Computed values

BEEF-vdW run on HfZr2Pd in P4/mmm finished: E_form = -0.35 eV/atom
HSE run on RbZnP in P63/mmc finished: lowest zone-centre optic mode frequency (negative when imaginary) = 54.21 cm^-1
HSE run on InGa2AlSb2As2 in Cm, -3% uniaxial strain along [001] finished: volume per atom = 26.8 Å³ per atom
HSE run on PdAu7 in Fm-3m finished: lowest zone-centre optic mode frequency (negative when imaginary) = 58.65 cm^-1
PET-OMat-S (machine-learned potential) run on B7NAs6 in R3 finished: Hill-averaged shear modulus G_H = 132.2 GPa, Hill-averaged Young's modulus = 305.2 GPa, stiffness matrix element C11 = 329.8 GPa, stiffness matrix element C12 = 60.28 GPa, stiffness matrix element C13 = 46.61 GPa, stiffness matrix element C33 = 358.1 GPa
r²SCAN run on MgZnCd2Te4 in Cm, +3% biaxial strain in the (010) plane, other dimensions held finished: lowest zone-centre optic mode frequency (negative when imaginary) = 35.28 cm^-1
r²SCAN run on Ca2AgSn in P4/mmm finished: volume per atom = 26.4 Å³ per atom
GGA-PBEsol run on KNaH4N2 in Pm finished: frequency of the highest optical mode at Γ in the computed cell = 3375 cm^-1
BEEF-vdW run on W in Pm-3n (remark: doubtful) finished: density of states within about 0.2 eV of the Fermi energy = 0.314 states/eV per atom
HISS run on NiAs-type TiSe, +1% biaxial strain in the (11-20) plane finished: density of states within about 0.2 eV of the Fermi energy = 0.280 states/eV per atom, average in-plane normal stress (+ tensile, − compressive) = 1.677 GPa
rVV10 run on ZrSe2I2 in C2/m, +1% biaxial strain in the (001) plane (remark: without LO-TO splitting) finished: maximum zone-center phonon frequency (no LO-TO splitting) = 292 cm^-1
BEEF-vdW run on SrCu2SiSe4 in I-42m finished: average electron effective mass = 0.16 m0
GGA-PBEsol run on SrZn3Ag2 in P6/mmm finished: ρ_0 × λ (∥ c) = 9.334 10⁻¹⁶ Ω m²
r²SCAN run on Mg3ZnO4 in Cmmm, +1% biaxial strain in the (001) plane finished: volume per atom = 9.5 Å³ per atom
GGA-PBEsol run on TiSi2C3 in P63mc finished: volume per atom = 11.2 Å³ per atom
PET-OMAD-S (machine-learned potential) run on Si2CSn in Fmm2, +3% biaxial strain in the (010) plane, other dimensions held (remark: without LO-TO splitting) finished: maximum zone-center phonon frequency (no LO-TO splitting) = 645 cm^-1
SOGGA run on zinc-blende ZnSe in F-43m, +3% uniaxial strain along [001] finished: calculated minimum direct band gap = 1.195 eV; vs experiment: unstrained ZnSe (F-43m): band gap 2.69 eV (direct)
GGA-PBEsol run on Sc2PBi in P63/mmc, +1.5% biaxial strain in the (11-20) plane finished: volume per atom = 21.8 Å³ per atom
HSE run on PbSn4SeTe4 in I4mm finished: volume per atom = 32.1 Å³ per atom
HSE run on TiZr2N in Immm finished: E_form = -1.03 eV/atom
r²SCAN run on TiRu7 in Fmm2 finished: electron-phonon coupling parameter = 0.671, conduction-electron mean free path at 300 K = 3.762 nm
GGA-PBEsol run on Zr2Ti2PbAs in I4mm finished: K_0 = 128 GPa
r²SCAN run on ZrSiC2 in P3m1, -1.2% biaxial strain in the (0001) plane finished: ε_⊥ (normal to the (0001) plane) = 1.147 %
r²SCAN run on Al2Ga2P2AsSb in Pmm2 finished: average electron effective mass = 0.18 m0